N on the C site (N_C) (next to 3 Mo and 3 Ti) in TiMo3Al2C2 (#156) (1 of 8 replaced) was studied in PET-OMat-S (machine-learned potential), where its substitution energy equals -1.0 eV. Fe on the Al site (Fe_Al) in Co3RhAl4 (#229) (1 of 16 replaced) was studied in PW91 (remark: doubtful: it includes the strain energy of another functional's geometry), where its substitution energy equals 1.4 eV. N on the O site (N_O) (next to 2 Cd and 4 Mg) in Mg2CdZnO4 (#123) (1 of 16 replaced) was studied in DFT (LDA) (remark: doubtful: it includes the strain energy of another functional's geometry), where its substitution energy equals 4.6 eV. Within r2SCAN+D3(BJ), P on the S site (P_S) (site 3 of 4) in WMoS4 (#164) (1 of 32 replaced) is found to have a substitution energy of 1.9 eV. Within PBE+D3(BJ), Si on the As site (Si_As) in Al6AsP2Sb3 (#8) (1 of 4 replaced) (remark: doubtful: it includes the strain energy of another functional's geometry) is found to have a substitution energy of 1.3 eV. Zr substituting for Hf in HfSnO4 (I41/amd) (1 in 4) was studied in DFT-PBE, where its substitution energy equals 0.1 eV. Si on the P site (Si_P) in zincblende gallium(III) phosphide (1 of 16 replaced) was studied in DFT-PBEsol, where its substitution energy equals 1.7 eV. Within WC, Sb on the W site (Sb_W) in WMoN2 (#194) (1 of 8 replaced) (remark: doubtful: it includes the strain energy of another functional's geometry) is found to have a substitution energy of 5.8 eV. Within PET-OMAD-S (machine-learned potential), Al substituting for Si (site 3 of 5) in Si5C2Ge3 (Cm) (1 in 15) is found to have a substitution energy of 0.4 eV. Within DFT-PBEsol, S on the Cl site (S_Cl) in K3BaSe2Cl (#123) (1 of 4 replaced) is found to have a substitution energy of 2.2 eV. Within DFT (r2SCAN), Ga on the Si site (Ga_Si) (site 2 of 4) in TiPt3Si4 (#6) (1 of 16 replaced) is found to have a substitution energy of -0.1 eV. Ga on the Si site (Ga_Si) in C40 tungsten disilicide (1 of 18 replaced) was studied in WC (remark: doubtful: it includes the strain energy of another functional's geometry), where its substitution energy equals 0.2 eV.